Simulation summary

| formula | symmetry | method | remark | top zone-centre optical mode [cm-1] |
|---|---|---|---|---|
| orthorhombic Ti4VZr3Si8 | Pmm2 | MACE-MPA-0 (machine-learned potential) | without LO-TO splitting | 372 |
| CaMgNH | I41md | PBE | without LO-TO splitting | 1050 |